First-principles data

formula  system  theory  ¹⁷O quadrupole coupling constant [MHz]  atomic spin population (Voronoi partitioning) [electrons]
sapphire (alumina)  Ca–Mg defect pair (Ca_Al–Mg_Al), charge -1, spin 1/2, about C1 symmetry, nucleus: O with 4 Al at 1.86 to 1.98 Å, 4.93 Å from the atom with the most spin  r2SCAN on HSE06 geometries  2.14  0.022